Computed values

Task: estimate the DFT-HSE06 result for O vacancy in the vicinity of the a-InGaZnO4/a-HfO2 interface (4.0 Å into the amorphous InGaZnO4 from interface 1, at a site bonded to 3 Ga, Fermi level at the VBM of amorphous InGaZnO4, against O2 molecules) (remark: one site in one model; includes a wider rearrangement of the stack; not converged with the cell's size; a lower structure may be missing; not checked against measurements).
Answer: formation energy (q = +2) -1.86 eV

Q: What does rev-vdW-DF2 give for Al(acac) adsorbed on Ru(0001) (acac: acetylacetonate) (remark: this method missed its lab check)?
A: The formation energy ΔEf with respect to solid aluminum and gaseous CH4, H2O and H2 is 1.83 eV.

Q: What does HSE06 (relaxed in HSE06) give for O_i in a-In-Zn-O (In:Zn = 1:3) (at a site where it rests at charge 0 as a peroxide ion, with O bonded to Zn at 2.08 Å, In at 2.27 Å, and O bonded to Zn at 2.02 Å, Zn at 2.02 Å, Zn at 2.05 Å, Fermi level at the conduction band minimum, against ½O2) (remark: a learned potential made the glass; not checked against measurements, and a related check on crystals missed; one site in one model; includes a lasting rearrangement of the glass)?
A: The defect formation energy, q = -1 is 0.88 eV and the defect formation energy, q = -2 is -0.29 eV.

Task: estimate the r2SCAN+rVV10//rev-vdW-DF2 result for SiBr2Cl adsorbed on Si-terminated TiSi(210) (axes b < c < a) (remark: the same calculation in rev-vdW-DF2 missed its lab check; some starts fell apart, so it may be short-lived).
Answer: formation energy with HCl(g), SiH4(g), HBr(g) and H2(g) as reference species -4.17 eV

Task: estimate the RPBE//rev-vdW-DF2 result for CHCCHCH(C)O adsorbed on Mo(111) (remark: the same calculation in rev-vdW-DF2 missed its lab check; some starts fell apart, so it may be short-lived).
Answer: E_f [CH4(g)/H2O(g)/H2(g) reference] 6.27 eV

Q: What does DD-PBE0 give for nitrogen substituting for oxygen in amorphous indium gallium zinc oxide (In:Ga:Zn = 5:1:3) (mean over sites, Fermi level at the conduction band minimum, against ½N2 and ½O2) (remark: a learned potential made the glass; not checked against measurements, and a related check on crystals missed; a single hole may be bound too weakly)?
A: The defect formation energy, q = 0 is 4.73 eV.

Task: estimate the RPBE//rev-vdW-DF2 result for the Ta(CH3)2NCl2 adsorbate on an ε-TaN(10-11) slab with N termination (remark: the same calculation in rev-vdW-DF2 missed its lab check; some starts fell apart, so it may be short-lived).
Answer: ΔE_form, energy zero set by solid Ta and CH4, HCl, NH3 and H2 gases -2.48 eV

Q: What does optB88-vdW//rev-vdW-DF2 give for SiHF/MoSi2(110) (tetragonal phase, Mo/Si-terminated) (remark: the same calculation in rev-vdW-DF2 missed its lab check)?
A: The E_f [HF(g)/SiH4(g)/H2(g) reference] is -2.01 eV.

Q: What does r2SCAN+rVV10//rev-vdW-DF2 give for CHCHC adsorbed on Si-terminated C54-TiSi2(111) (remark: the same calculation in rev-vdW-DF2 missed its lab check)?
A: The E_f (vs. CH4(g), H2(g)) is 4.09 eV.

Q: What does r2SCAN+rVV10//rev-vdW-DF2 give for CH3N(CH2)CH3 adsorbed on the Al-terminated RuAl(100) surface (remark: the same calculation in rev-vdW-DF2 missed its lab check)?
A: The E_f [CH4(g)/NH3(g)/H2(g) reference] is 2.16 eV.

Task: estimate the DD-PBE0 result for interstitial O in amorphous InGaZnO4 (cooled at 270 K/ps) (at a site where it rests at charge 0 as a peroxide ion, with O bonded to Zn at 2.00 Å, In at 2.09 Å, and O bonded to In at 2.12 Å, Zn at 2.27 Å, Zn at 2.32 Å, Fermi level at the conduction band minimum, against ½O2) (remark: a learned potential made the glass; not checked against measurements, and a related check on crystals missed; one site in one model; includes a lasting rearrangement of the glass).
Answer: defect formation energy, q = -2 -2.25 eV

Q: What does DD-PBE0 give for F on O's site in amorphous In-Ga-Zn oxide (In:Ga:Zn = 1:3:2) (at an O site originally bonded to Ga at 1.87 Å, Ga at 1.87 Å, Ga at 1.88 Å, Fermi level at the conduction band minimum, against ½F2 and ½O2) (remark: a learned potential made the glass; not checked against measurements; one site in one model)?
A: The defect formation energy, q = +1 is 0.96 eV and the defect formation energy, q = -1 is 1.19 eV.

Q: What does DD-PBE0 give for fluorine substituting for oxygen in amorphous indium gallium zinc oxide (In:Ga:Zn = 1:2:1) (at an O site originally bonded to Ga at 1.84 Å, Ga at 1.87 Å, Zn at 2.33 Å, Fermi level at the conduction band minimum, against ½F2 and ½O2) (remark: a learned potential made the glass; not checked against measurements; one site in one model; includes a lasting rearrangement of the glass)?
A: The defect formation energy, q = -1 is -0.12 eV.

Task: estimate the DD-PBE0 result for a molecule of N2 occupying an interstice in an amorphous oxide of In and Zn in the atomic ratio 1:1 (at a site beside a void where it rests at charge 0 as an N2 molecule, with N bonded to no metal, and N bonded to Zn at 2.49 Å, Fermi level at the conduction band minimum, against N2 gas) (remark: a learned potential made the glass; not checked against measurements; without dispersion; one site in one model).
Answer: defect formation energy, q = 0 1.11 eV

Q: What does HISS give for chlorine substituting for oxygen in amorphous indium gallium zinc oxide (In:Ga:Zn = 1:3:6) (at an O site originally bonded to Ga at 1.82 Å, Ga at 1.83 Å, Zn at 1.98 Å, Fermi level at the conduction band minimum, against ½Cl2 and ½O2) (remark: a learned potential made the glass; not checked against measurements; one site in one model)?
A: The defect formation energy, q = +1 is 3.56 eV.

Q: What does RPBE//rev-vdW-DF2 give for CH3CHC(O)CHCCC adsorbed on the Ir(211) surface (remark: the same calculation in rev-vdW-DF2 missed its lab check)?
A: The E_f [CH4(g)/H2O(g)/H2(g) reference] is 9.53 eV.